First-principles data

formula	symmetry	system	functional	remark	result
ordered ZrSe₀.₅Te₁.₅	P3m1	+2.4% [1-100] uniaxial strain	DFT (LDA)	-	density of states within about 0.4 eV of the Fermi energy 0.472 states/eV per atom
SnGeS3Se	P1	+3% biaxial strain in the (001) plane, other dimensions held	rSCAN	doubtful	hole effective mass (harmonic mean over directions) 1.269 m₀